* tetragonal AuTiZr2 (P4/mmm), biaxial ε∥ = -0.8%, (100) plane: hybrid DFT (HSE06) lowest optical phonon at the zone centre (negative if imaginary) 91.61 cm⁻¹
* MgRh2In (Fm-3m): DFT (PBEsol) lowest optical phonon at the zone centre (negative if imaginary) 166.5 cm⁻¹
* Zr2CoSi2 (C2/m): PET-OMat-S (machine-learned potential) lowest optical phonon at the zone centre (negative if imaginary) 126.3 cm⁻¹
* orthorhombic AlIn3AsSb3 (Amm2): hybrid DFT (HSE06) lowest optical phonon at the zone centre (negative if imaginary) 38.11 cm⁻¹
* orthorhombic CuPt2Co (Pmmm): EAM (force field) lowest optical phonon at the zone centre (negative if imaginary) 71.42 cm⁻¹
* In3YSb2S6 (Cm): DFT (PBEsol) lowest optical phonon at the zone centre (negative if imaginary) 33.62 cm⁻¹
* hexagonal Zn3Rh2La (P6/mmm), uniaxial strain ∥ [1-100]: +1%: hybrid DFT (HSE06) lowest optical phonon at the zone centre (negative if imaginary) 86.62 cm⁻¹
* CdZn3S4 (R3m), at 3 GPa: DFT (r2SCAN) lowest optical phonon at the zone centre (negative if imaginary) 37.43 cm⁻¹
* orthorhombic CdMg2CaO4 (Cmmm), biaxial ε∥ = -3%, (001) plane: r2SCAN+D3(BJ)-ATM lowest optical phonon at the zone centre (negative if imaginary) 136.3 cm⁻¹, mean electronic relative permittivity 3.672, long-wavelength refractive index (mean over directions) 1.916
* hexagonal AlGaLa (P-6m2): DFT (LDA) lowest optical phonon at the zone centre (negative if imaginary) 79.38 cm⁻¹
* orthorhombic HRhSe2 (Pmn21), fixed HRhS2 cell: r2SCAN+D3(BJ) lowest optical phonon at the zone centre (negative if imaginary) 74.19 cm⁻¹
* orthorhombic MgMoO4 (magnesium molybdate) (Cmcm): DFT (PBEsol) lowest optical phonon at the zone centre (negative if imaginary) 105.8 cm⁻¹, mean lattice thermal conductivity at 300 K 7.084 W/(m K), mean lattice thermal conductivity at 300 K with a single isotope of each element 7.240 W/(m K)
* K2InH5 (P4/mmm): hybrid DFT (HSE06) lowest optical phonon at the zone centre (negative if imaginary) 68.24 cm⁻¹
* In2S3 (R-3c), +1.5% shear strain between [0001] and [1-100]: DFT (PBEsol) lowest optical phonon at the zone centre (negative if imaginary) 61.85 cm⁻¹
* tetragonal Pt2Na3KH4 (P-4m2): PET-OMAD-S (machine-learned potential) lowest optical phonon at the zone centre (negative if imaginary) 56.12 cm⁻¹
* cubic Fe5Hf (F-43m), uniaxial strain ∥ [110]: +2.4%: DFT (PBEsol) lowest optical phonon at the zone centre (negative if imaginary) 155.3 cm⁻¹
* rhombohedral Pb3Be2S3Se2 (R-3m): DFT (PBEsol) lowest optical phonon at the zone centre (negative if imaginary) -134.1 cm⁻¹
* tetragonal InZnY2 (P4/mmm), uniaxial strain ∥ [001]: -2.4%: HISS lowest optical phonon at the zone centre (negative if imaginary) 109.2 cm⁻¹
* rhombohedral TaTiC2 (R3m): DFT (r2SCAN) lowest optical phonon at the zone centre (negative if imaginary) 177.6 cm⁻¹
* Rb2AuAs (Cmcm): DFT (PBEsol) lowest optical phonon at the zone centre (negative if imaginary) 41.14 cm⁻¹
* tetragonal Ni2ScBaSi2 (P4mm): DFT (PBEsol) lowest optical phonon at the zone centre (negative if imaginary) 98.49 cm⁻¹, resistivity from phonons at 300 K (in the basal plane) 40.67 μΩ cm, resistivity from phonons at 300 K (along c) 197.2 μΩ cm, electron-phonon coupling constant λ 0.452, electrons' mean free path at 300 K 3.144 nm
* CrB-type tantalum monoboride, uniaxial strain ∥ [001]: -0.75%: optB88-vdW lowest optical phonon at the zone centre (negative if imaginary) 159.3 cm⁻¹
* trigonal Ga2Ru2Ge (P-3m1): MACE-MPA-0 (machine-learned potential) lowest optical phonon at the zone centre (negative if imaginary) 96.67 cm⁻¹
* γ-MoC (P-6m2), +2% biaxial strain in the (0001) plane, other dimensions held: DFT (LDA) lowest optical phonon at the zone centre (negative if imaginary) 523.5 cm⁻¹
* V5Pt (C2/m): DFT (PBEsol) lowest optical phonon at the zone centre (negative if imaginary) 145.4 cm⁻¹
* YC (R-3m), on the lattice of YB: hybrid DFT (HSE06) lowest optical phonon at the zone centre (negative if imaginary) -450.8 cm⁻¹
* tetragonal NiPd2Hf (I4/mmm): DFT (r2SCAN) (remark: doubtful: differences from other cells or methods may come from unequal k-meshes, smearings or other settings) lowest optical phonon at the zone centre (negative if imaginary) 128.2 cm⁻¹
* monoclinic Te4Sb3AsBr4 (Cm): r2SCAN+D3(BJ) lowest optical phonon at the zone centre (negative if imaginary) 35.44 cm⁻¹
* W3TaN4 (Pm): PET-MAD-S 1.6 (machine-learned potential) lowest optical phonon at the zone centre (negative if imaginary) 78.13 cm⁻¹
* monoclinic Zr3WSi3Ge (Pm): DFT (PBEsol) lowest optical phonon at the zone centre (negative if imaginary) 111.8 cm⁻¹
* trigonal Mo4HfTa (P-3m1): PET-OMat-S (machine-learned potential) lowest optical phonon at the zone centre (negative if imaginary) 119.6 cm⁻¹
* monoclinic AuMgRbSe2 (P2/c): SevenNet-l3i5 (machine-learned potential) lowest optical phonon at the zone centre (negative if imaginary) 15.65 cm⁻¹